Simulation summary

The (100) surface of AlSc4N5 (I4/m) (10.4 Å film) was studied in r²SCAN, where its electron affinity equals 2.9 eV.
Within HSE06@PBE, a film with its surfaces parallel to the (001) planes of MgTe (roughly 12 angstroms thick) is found to have an electron affinity of 4.1 eV.
A (11$\bar{2}$0) slab of InN (slab thickness = 9.0 Å) was studied in PBEsol, where its electron affinity equals 5.0 eV. Experimentally, InN (P63mc) has an electron affinity of 5.8 eV.
Within HSE06, a two-dimensional crystal of TlI is found to have an electron affinity of 2.3 eV.
Within HSE06@PBE, a two-dimensional crystal of ordered WSe$_{1.5}$S$_{0.5}$ (Cm) (layer number N = 1) is found to have an electron affinity of 3.2 eV.
The (11-20) surface of CdMgSSe (R3m) (8.3 Å film) was studied in LDA, where its electron affinity equals 4.2 eV.
A two-dimensional crystal of ordered Hf$_{0.75}$Ti$_{0.25}$S$_{0.25}$Se$_{1.75}$ (Cm) (N = 2 layers) was studied in PBE, where its electron affinity equals 5.2 eV.
Within r²SCAN, a (11$\bar{2}$0) slab of ordered CdSe$_{0.5}$Te$_{0.5}$ (P3m1) (slab thickness = 4.5 Å) is found to have an electron affinity of 3.4 eV.
A (110) slab of YPtSb (F$\bar{4}$3m) (slab thickness = 13.8 Å) was studied in HSE06, where its electron affinity equals 3.6 eV.
A two-dimensional crystal of Bi$_{2}$SSe$_{2}$ (R$\bar{3}$m) (layer number N = 1) was studied in LDA, where its electron affinity equals 5.3 eV.
Within PBE, a (100) slab of HfO$_{2}$ (Pca2$_{1}$) (slab thickness = 10.5 Å) is found to have an electron affinity of 2.9 eV. Measurements on HfO2 (phase not stated) find an electron affinity of 2.7 eV.
The (010) surface of GaAlAs2 (Cm) (10.1 Å film) was studied in MS2, where its electron affinity equals 4.4 eV.
The (100) surface of NaNO2 (Imm2) (8.9 Å film) was studied in LAK, where its electron affinity equals 3.1 eV.
Within RPBE+D3, a (11$\bar{2}$0) slab of ordered In$_{0.5}$Al$_{0.5}$P$_{0.5}$As$_{0.5}$ (R3m) (slab thickness = 6.2 Å) is found to have an electron affinity of 4.6 eV.
A (11$\bar{2}$0) slab of CaZrO$_{3}$ (P3m1) (slab thickness = 5.3 Å) was studied in LDA, where its electron affinity equals 1.9 eV.
Within PBEsol, a (010) slab of GeSc$_{2}$Se$_{2}$Te$_{2}$ (Imm2) (slab thickness = 5.7 Å) is found to have an electron affinity of 4.3 eV.